Computed values

Task: estimate the MACE-MPA-0 (machine-learned potential) result for strontium hafnium ruthenium oxide (Sr₂HfRuO₆) [No. 87].
Answer: lowest zone-center optical phonon frequency (negative if imaginary) -36.13 cm^-1

Q: What does GGA-PBE give for rock-salt lead(II) telluride [No. 225] (uniaxial [001] strain of +1.2%)?
A: The lowest zone-center optical phonon frequency (negative if imaginary) is 19.81 cm^-1.

Q: What does MACE-MPA-0 (machine-learned potential) give for P₂Sb₂Zn₄Zr [No. 123]?
A: The lowest zone-center optical phonon frequency (negative if imaginary) is 35.50 cm^-1.

Q: What does PET-OMAD-S (machine-learned potential) give for 2H-zinc sulphide?
A: The lowest zone-center optical phonon frequency (negative if imaginary) is 71.94 cm^-1.

Task: estimate the PBE+D3(BJ) result for ordered In₀.₅Ga₀.₅S₀.₂₅Se₀.₇₅ [No. 156] (+3% biaxial strain parallel to (0001)).
Answer: lowest zone-center optical phonon frequency (negative if imaginary) 19.09 cm^-1

Task: estimate the DFT-LDA result for PbSnO2 [P4mm] (+3.6% biaxial strain in the (001) plane).
Answer: lowest zone-center optical phonon frequency (negative if imaginary) 99.46 cm^-1

Task: estimate the GGA-PBE result for Hg2TeS [P-4m2].
Answer: lowest zone-center optical phonon frequency (negative if imaginary) 19.64 cm^-1

Q: What does GGA-PBEsol give for wurtzite indium(III) phosphide (at a pressure of 1.5 GPa)?
A: The lowest zone-center optical phonon frequency (negative if imaginary) is 48.01 cm^-1.